First-principles data

formula & functional & remark & adatom-surface atom exchange rate per path at 25 °C [s⁻¹] & adatom-surface atom exchange rate per path at 100 °C [s⁻¹] & adatom-surface atom exchange rate per path at 250 °C [s⁻¹] & adatom-surface atom exchange rate per path at 400 °C [s⁻¹] \\
\hline
individual Rh atom on the (110) surface of Cu & transition-state theory on PBEsol with r2SCAN+rVV10's prefactor & the same calculation in r2SCAN+rVV10 missed its lab check on barriers; the prefactor is assumed, and may be tenfold off & 1.7e+06 & 2.9e+07 & 7.4e+08 & 4.5e+09 \\
single W adatom on one pseudomorphic layer of Pd grown on Mo(110) & transition-state theory on r2SCAN+rVV10 & not checked against measurements; the adatom is metastable, as it's lower once it enters or rearranges the surface; the added element's arrangement is assumed; the prefactor is assumed, and may be tenfold off & 4.1e+07 & 4.5e+08 & 6.9e+09 & 3.2e+10 \\
individual Ir atom on the (211) surface of W & transition-state theory on r2SCAN+rVV10 with PBEsol's prefactor & this method missed its lab check on barriers; the program warned about an electronic state; the slab's magnetism may be an artefact; the prefactor is assumed, and may be tenfold off & 6.8e-20 & 1.4e-13 & 2.1e-06 & 0.020 \\
a single Mo adatom on Ru(0001) with Pb in a quarter of its top layer & transition-state theory on PBEsol & not checked against measurements; the adatom is metastable, as it's lower once it enters or rearranges the surface; the added element's arrangement is assumed; the prefactor is assumed, and may be tenfold off & 3.2e-16 & 1.4e-10 & 0.00039 & 1.4 \\
single Ru adatom on Co(0001) with 0.25 ML Pb substituted into the top layer & transition-state theory on RPBE & not checked against measurements; the adatom is metastable, as it's lower once it enters or rearranges the surface; the added element's arrangement is assumed; the prefactor is assumed, and may be tenfold off & 1.6e-06 & 0.0072 & 100 & 21000 \\